First-principles data

ωB97X-D3(BJ) run on the product complex of the gas-phase protolysis Nb(N(CH3)2)5 + CH3OH → Nb(N(CH3)2)4(CH3O) + HN(CH3)2, singlet finished: Nb–N distance (bond broken in the reaction) = 2.48 Å, Mayer bond order for the niobium–nitrogen bond that undergoes cleavage in the reaction = 0.31, H–O distance (bond broken in the reaction) = 2.13 Å, Mayer bond order for the hydrogen–oxygen bond that undergoes cleavage in the reaction = 0.00, Nb-O bond distance (bond that forms during the reaction) = 1.99 Å, Mayer bond order of the new Nb–O bond made by the reaction = 0.83
ωB97X-D3(BJ) run on the transition state of the gas-phase ligand exchange Nb(N(CH3)2)5 + Al(CH3)3 → Nb(N(CH3)2)4(CH3) + Al(N(CH3)2)(CH3)2, singlet path finished: breaking Nb–N bond length = 2.34 Å, Nb-N Mayer bond order (breaking bond) = 0.38, breaking Al–C bond length = 2.31 Å, Al-C Mayer bond order (breaking bond) = 0.44, length of the forming Nb–C bond = 2.38 Å, MBO(Nb···C) for the bond being formed = 0.78